DFT results

amorphous In2O3 (a-In2O3), O atom (bonded to 3 In; 3.18 Å from the defect) at an O vacancy (charge 0; the missing O was bonded to 4 In; nearest metals In at 1.8 Å, In at 1.9 Å, In at 2.2 Å, In at 2.9 Å and In at 3.5 Å) by HSE06 on r2SCAN geometries (remark: such values missed their lab check; a learned potential made the glass; it may ionize in a larger cell) -> quadrupole coupling C_Q of ¹⁷O 5.82 MHz